Simulation summary

Task: estimate the r2SCAN meta-GGA result for cubic cerium dioxide (uniaxially strained by -0.75% along [001]).
Answer: energy relative to the unstrained cell 0.899 meV/atom and uniaxial stress, positive in tension -2.367 GPa

Q: What does DFT (PBEsol) give for AlIn$_{2}$AsSb$_{2}$ in P3m1, trigonal (biaxial ε$_{∥}$ = +2%, (0001) plane)?
A: The energy relative to the unstrained cell is 7.347 meV/atom and the mean in-plane stress, positive in tension is 1.874 GPa.

Task: estimate the DFT (PBEsol) result for beta-PbO2 in P42/mnm (+1.5% biaxial strain in the (110) plane, other dimensions held).
Answer: energy relative to the unstrained cell 7.257 meV/atom and mean in-plane stress, positive in tension 5.235 GPa

Task: estimate the PET-OMAD-S (machine-learned potential) result for diyttrium carbide electride (biaxial ε$_{∥}$ = -0.8%, (0001) plane).
Answer: energy relative to the unstrained cell 1.398 meV/atom and mean in-plane stress, positive in tension -1.258 GPa

Q: What does SCAN+rVV10 give for TeSe$_{3}$O$_{8}$ in Ama2, orthorhombic (uniaxially strained by -2% along [010])?
A: The energy relative to the unstrained cell is 0.854 meV/atom and the uniaxial stress, positive in tension is -0.718 GPa.

Q: What does DFT (PBEsol) give for ordered Ga$_{0.5}$Al$_{0.5}$P in P3m1, trigonal (sheared by +3.6% between the [1$\bar{1}$00] and [0001] axes)?
A: The energy relative to the unstrained cell is 3.175 meV/atom and the shear stress is 1.395 GPa.

Task: estimate the EAM (force field) result for CuAg$_{2}$Mg in I4/mmm, tetragonal ((110) plane strained biaxially by +2.4%, remaining dimensions unchanged).
Answer: energy relative to the unstrained cell 12.33 meV/atom and mean in-plane stress, positive in tension 4.472 GPa

Task: estimate the r2SCAN meta-GGA result for yttrium(III) selenide in C2/m, monoclinic (biaxial ε$_{∥}$ = +1.5%, (001) plane).
Answer: energy relative to the unstrained cell 3.668 meV/atom and mean in-plane stress, positive in tension 1.324 GPa

Task: estimate the EAM (force field) result for W$_{5}$Ta in Cmmm, orthorhombic (uniaxially strained by -2.4% along [001]).
Answer: energy relative to the unstrained cell 10.87 meV/atom and uniaxial stress, positive in tension -8.875 GPa

Task: estimate the DFT-LDA result for Rb3NbSeTe3 in R3m (-2.4% biaxial strain in the (0001) plane).
Answer: energy relative to the unstrained cell 3.626 meV/atom and mean in-plane stress, positive in tension -0.589 GPa

Q: What does MACE-MPA-0 (machine-learned potential) give for MgRb$_{2}$GeTe$_{4}$ in I$\bar{4}$2m, tetragonal (biaxial ε$_{∥}$ = -0.8%, (100) plane)?
A: The energy relative to the unstrained cell is 0.497 meV/atom and the mean in-plane stress, positive in tension is -0.268 GPa.

Q: What does PBEsol+SOC give for RhAcH$_{6}$ in R$\bar{3}$m, rhombohedral (biaxial ε$_{∥}$ = -2%, (0001) plane)?
A: The energy relative to the unstrained cell is 3.861 meV/atom and the mean in-plane stress, positive in tension is -3.078 GPa.